Computed values

compound  symmetry  system  method  remark  result
bare Si(100), with buckled dimers (p(2×2))  -  C atom (in C2H5S; bonded to 3 H and C) of reacted EtSH (split into C2H5S (on Si) and H (on Si)), coverage 0.85 per nm²  r2SCAN+rVV10  other products may be lower  bonded C–H distance 1.09 Å; carbon–carbon bond length 1.52 Å; height z (z = 0 at the top heavy atom of the adsorbate-free surface) 3.7 Å
gaseous triethoxoantimony (Sb(OEt)3)  -  C atom (bonded to 3 H and C; one of 3 alike), isolated gas-phase molecule  r2SCAN+rVV10  -  bonded C–H distance 1.09 Å; carbon–carbon bond length 1.51 Å
a-SiO2 with OH coverage of 4.1 nm⁻²  -  C atom (bonded to 3 H and N; one of 6 alike) of intact adsorbed Al(NMe2)3, surface coverage 0.69 nm⁻²  r2SCAN+rVV10  one small patch, and a learned potential made the glass; the surface is metastable, as it has a lower form; at best metastable, as a reacted form is lower  bonded C–H distance 1.09 Å; bonded C–N distance 1.48 Å; height z (z = 0 at the top heavy atom of the adsorbate-free surface) 1.2 Å
hydroxylated monoclinic ZrO2 (-111) facet with 4.5 μ-OH groups per nm²  -  C atom (in C9H17N2O3Zr; bonded to H, O and 2 C; one of 2 alike) of the adsorbed product of the step O-Zr(C5H5)(NMe2)2* + O3 → O-Zr(NMe2)2(C5H5O3)* (earlier: ZrCp(NMe2)3 binds at O-H and loses NMe2 as HNMe2), surface coverage 0.75 nm⁻²  r2SCAN+rVV10  the product may have lower forms  bonded C–H distance 1.09 Å; bonded C–O distance 1.44 Å; smallest bond length d(C–C) 1.51 Å; largest bonded C–C distance 1.57 Å; height z (z = 0 at the top heavy atom of the adsorbate-free surface) 3.0 Å
bare Ru(0001) surface  -  C atom (bonded to 3 H and C; C-C 1.51 Å) of intact adsorbed Si(OEt)4, surface coverage 0.99 nm⁻²  r2SCAN+rVV10  -  bonded C–H distance 1.09 Å; height z (z = 0 at the top heavy atom of the adsorbate-free surface) 6.5 Å
hydroxylated w-ZnO(0001) with a bridging OH coverage of 5.6 nm⁻²  -  C atom (in C5H7O2; bonded to H and 2 C) of reacted acetylacetone (enol) (split into C5H7O2 (on Zn) and H (on O)), surface coverage 0.92 nm⁻²  r2SCAN+rVV10  the slab has an unscreened polarization field; other products may be lower  bonded C–H distance 1.08 Å; smallest bond length d(C–C) 1.40 Å; largest bonded C–C distance 1.41 Å; height z (z = 0 at the top heavy atom of the adsorbate-free surface) 2.0 Å
p(2×2) asymmetric-dimer reconstruction of clean Ge(100)  -  C atom (in CH3AlCl; bonded to 3 H and Al) of reacted AlMe2Cl (split into CH3AlCl (on Ge) and CH3 (on Ge)), surface coverage 0.78 nm⁻²  r2SCAN+rVV10  other products may be lower  bonded C–H distance 1.09 Å; bonded C–Al distance 1.95 Å; height z (z = 0 at the top heavy atom of the adsorbate-free surface) 1.8 Å
bare Mo(110) surface  -  C atom (bonded to H and 2 C, and to 3 Mo of the surface; one of 2 alike) of intact adsorbed RuCp2, surface coverage 0.89 nm⁻²  r2SCAN+rVV10  partly dissociated, with a bond stretched by over 18%  bonded C–H distance 1.13 Å; smallest bond length d(C–C) 1.48 Å; largest bonded C–C distance 1.51 Å; length of the shortest bond from carbon to surface molybdenum 2.37 Å; longest C–Mo(surf) bond length 2.59 Å; height z (z = 0 at the top heavy atom of the adsorbate-free surface) 1.9 Å
hydroxyl-covered monoclinic HfO2(-111) with OH densities of 2.3 nm⁻² (terminal) and 2.3 nm⁻² (bridging)  -  C atom (in C8H13HfO; bonded to 3 H and C) of the adsorbed product of the step O-H* + Hf(MeCp)2Me(OMe) → O-Hf(MeCp)Me(OMe)* + MeCpH, surface coverage 0.76 nm⁻²  r2SCAN+rVV10  the product may have lower forms  bonded C–H distance 1.09 Å; carbon–carbon bond length 1.49 Å; height z (z = 0 at the top heavy atom of the adsorbate-free surface) 2.3 Å
clean RuAl(110)  -  C atom (in C2H6Si; bonded to 3 H and Si; one of 2 alike) of reacted SiMe2Cl2 (split into C2H6Si (on Ru) and 2 × Cl (on Al and Ru)), surface coverage 1.00 nm⁻²  r2SCAN+rVV10  other products may be lower  bonded C–H distance 1.09 Å; bonded C–Si distance 1.89 Å; height z (z = 0 at the top heavy atom of the adsorbate-free surface) 3.2 Å
bare W(110) surface  -  C atom (bonded to 2 H, O and C) of intact adsorbed BuOH, surface coverage 0.88 nm⁻²  r2SCAN+rVV10  -  bonded C–H distance 1.09 Å; bonded C–O distance 1.46 Å; carbon–carbon bond length 1.51 Å; height z (z = 0 at the top heavy atom of the adsorbate-free surface) 3.3 Å
gaseous tetraisopropoxohafnium (Hf(OiPr)4)  -  C atom (bonded to H, O and 2 C; one of 4 alike), isolated molecule  r2SCAN+rVV10  -  bonded C–H distance 1.10 Å; bonded C–O distance 1.40 Å; carbon–carbon bond length 1.52 Å
Ir(111), with a quarter layer of O in fcc hollows (2×2)  -  C atom (in C6H15O3Si; bonded to 3 H and C; 2.7 Å above the adsorbate-free surface's top heavy atom) of reacted Si(OEt)4 (split into C6H15O3Si (on Ir and O) and C2H5O (on Ir)), coverage 0.98 per nm²  r2SCAN+rVV10  other products may be lower  bonded C–H distance 1.09 Å; carbon–carbon bond length 1.51 Å
hydroxylated bixbyite Y2O3(111), with 3.1 bridging OH per nm²  -  C atom (in C6H6N; bonded to H and 2 C; C-C 1.39 to 1.40 Å) of the adsorbed product of the step OH* + aniline → NHPh* + H2O, coverage 0.52 per nm²  r2SCAN+rVV10  the product may have lower forms  bonded C–H distance 1.08 Å; height z (z = 0 at the top heavy atom of the adsorbate-free surface) 1.5 Å
bare InP(110)  -  C atom (in C3H9Si; bonded to 3 H and Si; one of 3 alike) of the adsorbed product of the step SiMe3(NMe2) → SiMe3* + NMe2*, coverage 0.68 per nm²  r2SCAN+rVV10  the product may have lower forms  bonded C–H distance 1.09 Å; bonded C–Si distance 1.87 Å; height z (z = 0 at the top heavy atom of the adsorbate-free surface) 2.2 Å
bare NiSi(010), in the setting Pnma, whose b is the shortest axis  -  C atom (bonded to H, 2 C and Ni; one of 8 alike) of intact adsorbed NiCp2, coverage 0.89 per nm²  r2SCAN+rVV10  the thin slab distorts; the surface is metastable, as it has a lower form; partly dissociated, with a bond stretched by over 18%  bonded C–H distance 1.08 Å; smallest bond length d(C–C) 1.42 Å; largest bonded C–C distance 1.44 Å; bonded C–Ni distance 2.06 Å; height z (z = 0 at the top heavy atom of the adsorbate-free surface) 5.7 Å
gaseous butylphosphonic acid (BuPO3H2)  -  C atom (bonded to 2 H and 2 C; C-C 1.52 to 1.53 Å), isolated gas-phase molecule  r2SCAN+rVV10  -  bonded C–H distance 1.09 Å
hydroxylated alpha-phase Al2O3 (0001) with 15.3 × 10¹⁴ bridging OH groups per cm²  -  C atom (in C4H12NSi; bonded to 3 H and Si; one of 2 alike) of the adsorbed product of the step O-H* + SiMe2(NMe2)2 → O-SiMe2(NMe2)* + HNMe2, surface coverage 0.73 nm⁻²  r2SCAN+rVV10  the product may have lower forms  bonded C–H distance 1.09 Å; bonded C–Si distance 1.87 Å; height z (z = 0 at the top heavy atom of the adsorbate-free surface) 2.6 Å
ordered Hf0.5Zr0.5O2  Pc, no. 7  hydrogen-carbon pair (H(i)–C(O)), orthorhombic (polar), (001) planes occupied alternately by Hf and Zr, defect charge -1, O site with CN = 4, C1 local symmetry  PBEsol at r2SCAN's lattice  -  C-H bond distance at the defect site 1.118 Å
Si0.5Ge0.5(100)-(2×1), with one H on each dimer atom  -  C atom (in C3H7O2; bonded to H, 2 O and C) of reacted EtCOOH (turned into C3H7O2 (with H from the slab, on Si)), coverage 0.82 per nm²  r2SCAN+rVV10  one random arrangement of the alloy; other products may be lower  bonded C–H distance 1.10 Å; minimum C–O bond length 1.41 Å; largest bond length d(C–O) 1.42 Å; carbon–carbon bond length 1.51 Å; height z (z = 0 at the top heavy atom of the adsorbate-free surface) 1.8 Å
gaseous ethoxytrimethylsilane (SiMe3(OEt))  -  C atom (bonded to 3 H and Si; one of 3 alike), isolated gas-phase molecule  r2SCAN+rVV10  -  bonded C–H distance 1.09 Å; bonded C–Si distance 1.87 Å
gaseous tris(N,N'-diisopropylformamidinato)yttrium (Y(iPr-fmd)3)  -  C atom (bonded to H, 2 N and Y; one of 3 alike), isolated gas-phase molecule  r2SCAN+rVV10  -  bonded C–H distance 1.11 Å; bonded C–N distance 1.32 Å; bonded C–Y distance 2.73 Å
bare Cu(111) surface  -  C atom (bonded to H and 2 C) of intact adsorbed acetylacetone (enol), surface coverage 1.14 nm⁻²  r2SCAN+rVV10  -  bonded C–H distance 1.08 Å; smallest bond length d(C–C) 1.38 Å; largest bonded C–C distance 1.42 Å; height z (z = 0 at the top heavy atom of the adsorbate-free surface) 3.3 Å